First-principles data

Within CCSD(T)//ωB97X-D3(BJ), the gas-phase dissociation ReBr5 → ReBr4 + Br (remark: not checked against measurements) is found to have a bond dissociation energy at 0 K of 2.00 eV.
Within PBE0-D3(BJ)//ωB97X-D3(BJ), loss of isopropyl from gas-phase Nb(iPr)F4 to give NbF4 (remark: not checked against measurements) is found to have a bond dissociation energy at 0 K of 2.02 eV.
the gas-phase dissociation CrO2(OEt)2 → CrO2(OEt) + OEt was studied in ωB97M-V//ωB97X-D3(BJ) (remark: not checked against measurements; the double hybrid and the other functionals disagree; a structure keeps a stray imaginary mode), where its bond dissociation energy at 0 K equals 2.76 eV.
the gas-phase dissociation Al(OH)(Me-amd)2 → Al(Me-amd)2 + OH (Me-amd: N,N'-dimethylacetamidinato) was studied in ωB97M-V//ωB97X-D3(BJ) (remark: not checked against measurements), where its bond dissociation energy at 0 K equals 5.78 eV.
Within ωB97M-V//ωB97X-D3(BJ), the gas-phase dissociation ScCl2(OtBu) → ScCl(OtBu) + Cl (remark: not checked against measurements) is found to have a bond dissociation energy at 0 K of 5.25 eV.
Within ωB97M-V//ωB97X-D3(BJ), the gas-phase dissociation TeCl(NEt2) → TeCl + NEt2 (remark: not checked against measurements) is found to have a bond dissociation energy at 0 K of 1.90 eV.
Within CCSD(T)//ωB97X-D3(BJ), the gas-phase dissociation GaCl3(OMe2) → GaCl3 + Me2O (remark: not checked against measurements) is found to have a bond dissociation energy at 0 K of 1.12 eV.
the gas-phase dissociation SiF3(OSiMe3) → SiF3 + OSiMe3 was studied in CCSD(T)//ωB97X-D3(BJ) (remark: not checked against measurements), where its bond dissociation energy at 0 K equals 6.39 eV.
the gas-phase dissociation W(CO)4(PMe3) → W(CO)4 + PMe3 was studied in ωB97M-V//ωB97X-D3(BJ) (remark: not checked against measurements), where its bond dissociation energy at 0 K equals 2.16 eV.
the gas-phase dissociation CoF(iPr-amd) → Co(iPr-amd) + F (iPr-amd: N,N'-diisopropylacetamidinato) was studied in B2GP-PLYP-D3(BJ)//ωB97X-D3(BJ) (remark: not checked against measurements; spin-contaminated; an electronic state is unsure), where its bond dissociation energy at 0 K equals 6.02 eV.
Within ωB97M-V//ωB97X-D3(BJ), the gas-phase dissociation NbHEt4 → NbHEt3 + C2H5 (remark: not checked against measurements) is found to have a bond dissociation energy at 0 K of 1.86 eV.
Within PBE0-D3(BJ)//ωB97X-D3(BJ), the gas-phase dissociation Ti(NMe2)3(O2CH) → Ti(NMe2)2(O2CH) + NMe2 (remark: not checked against measurements) is found to have a bond dissociation energy at 0 K of 2.79 eV.